DFT results

r2SCAN on HSE06 geometries gives a pair made of a N dopant on an O site and a Zn dopant on an In site in bixbyite In<sub>2</sub>O<sub>3</sub> (space group Ia-3, No. 206) (charge -1, spin 1/2, on the In site with 6 O at a mean 2.19 Å, about C1 symmetry, nucleus: Zn with 5 O at 2.01 to 2.22 Å, part of the defect, 2.63 Å from the atom with the most spin) (remark: the isotropic part lacks core polarization) an isotropic part of the zinc-67 hyperfine coupling of -17.0 MHz and a ⁶⁷Zn anisotropic hyperfine constant b (A∥ = a + 2b) of 2.16 MHz. hybrid DFT (HSE06) gives a pair made of a Si dopant on an Al site and a Zn dopant on an Al site in corundum (Al<sub>2</sub>O<sub>3</sub>) (charge -1, spin 1/2, about C1 symmetry, nucleus: Zn with 6 O at 1.92 to 2.20 Å, part of the defect, 3.48 Å from the atom with the most spin) (remark: this charge is never the stable one; the isotropic part lacks core polarization) an isotropic part of the zinc-67 hyperfine coupling of 6.80 MHz and a ⁶⁷Zn anisotropic hyperfine constant b (A∥ = a + 2b) of 0.26 MHz. r2SCAN on HSE06 geometries predicts that a Rh dopant on a Zn site in wurtzite ZnO (space group P6<sub>3</sub>mc, No. 186) (charge +2, spin 1/2, about Cs symmetry, nucleus: Zn with 4 O at 1.94 to 2.00 Å, 3.4 Å from the atom with the most spin, mean of 2 alike) (remark: the isotropic part lacks core polarization) has an isotropic part of the zinc-67 hyperfine coupling of 4.15 MHz and a ⁶⁷Zn anisotropic hyperfine constant b (A∥ = a + 2b) of 1.63 MHz. DD-PBE0 on HSE06 geometries predicts that a pair made of a Sn dopant on a Ga site and a Zn dopant on a Ga site in β-Ga<sub>2</sub>O<sub>3</sub> (space group C2/m, No. 12) (charge +1, spin 1/2, on the Ga site with 4 O at a mean 1.84 Å and the Ga site with 6 O at a mean 2.00 Å, about Cs symmetry, nucleus: Zn with 4 O at 1.87 to 2.02 Å, part of the defect, 2.02 Å from the atom with the most spin) (remark: the isotropic part lacks core polarization) has an isotropic part of the zinc-67 hyperfine coupling of -20.1 MHz and a ⁶⁷Zn anisotropic hyperfine constant b (A∥ = a + 2b) of 3.04 MHz. DD-PBE0 on HSE06 geometries predicts that a pair made of a W dopant on an In site and antisite Zn on the Ga sublattice in indium gallium zinc oxide (InGaZnO<sub>4</sub>) (space group P2/m, No. 10) (Ga and Zn ordered in rows, charge 0, spin 1, on the In site with 6 O at a mean 2.19 Å, about Cs symmetry, nucleus: Zn with 4 O at 1.93 to 2.05 Å, 3.56 Å from the atom with the most spin, mean of 2 alike) (remark: sensitive to the k-mesh; the isotropic part lacks core polarization) has an isotropic part of the zinc-67 hyperfine coupling of 2.69 MHz and a ⁶⁷Zn anisotropic hyperfine constant b (A∥ = a + 2b) of 0.18 MHz. r2SCAN on HSE06 geometries gives a pair made of a Zn dopant on a Sn site and an interstitial H atom in rutile SnO<sub>2</sub> (charge 0, spin 1/2, about C1 symmetry, nucleus: Zn with 4 O at 1.95 to 2.18 Å, part of the defect, 2.35 Å from the atom with the most spin) (remark: the isotropic part lacks core polarization) an isotropic part of the zinc-67 hyperfine coupling of -4.11 MHz and a ⁶⁷Zn anisotropic hyperfine constant b (A∥ = a + 2b) of 0.17 MHz. r2SCAN on HSE06 geometries predicts that an interstitial Zn atom in diamond-cubic Ge (at the measured lattice, charge +1, spin 1/2, about Td symmetry, nucleus: Zn with 10 Ge at 2.56 to 2.88 Å, part of the defect and with the most spin) (remark: probably depends on the cell's size; the isotropic part lacks core polarization) has an isotropic part of the zinc-67 hyperfine coupling of 833 MHz and a ⁶⁷Zn anisotropic hyperfine constant b (A∥ = a + 2b) of 0.00 MHz. DD-PBE0 on HSE06 geometries predicts that a pair made of an Y dopant on an Al site and a Zn dopant on an Al site in wurtzite AlN (space group P6<sub>3</sub>mc, No. 186) (charge +1, spin 1, about C1 symmetry, nucleus: Zn with 4 N at 1.93 to 2.19 Å, part of the defect, 1.96 Å from the atom with the most spin) (remark: the isotropic part lacks core polarization) has an isotropic part of the zinc-67 hyperfine coupling of -47.9 MHz and a ⁶⁷Zn anisotropic hyperfine constant b (A∥ = a + 2b) of 2.52 MHz.